## rock-salt magnesium oxide, point defect Fe_i, charge state +2, 4 unpaired electrons
PBEsol (partly with r2SCAN force constants) + T-matrix results
remark: not checked against measurements; the defect's scattering is probably a little low; a charged defect's resonance can depend on the cell's size; leaves out scattering by the defect's spin or reorientation
lowest resonant phonon-scattering frequency (sharp or broad, from the scattering phase shifts): 1.9 THz

## a-InZnO (In:Zn = 2:1), In atom (neighbours O at 2.06, 2.13, 2.20 and 2.21 Å; H at 1.77 Å; nearest metal Zn at 3.24 Å; 1.77 Å from the defect) at an O vacancy holding two H (charge +2; as one H on metal and a hydroxyl; the missing O was bonded to 4 In; nearest metals In at 2.1 Å, In at 2.3 Å, In at 2.3 Å, In at 2.7 Å and Zn at 3.7 Å)
HSE06 ΔSCF on r2SCAN geometries results
remark: not checked against measurements; a learned potential made the glass; without the cell's charged background, about 0.2 eV higher per unit of positive charge
core-level In 3d binding-energy shift (relative to its element's mean in the defect-free film): 0.13 eV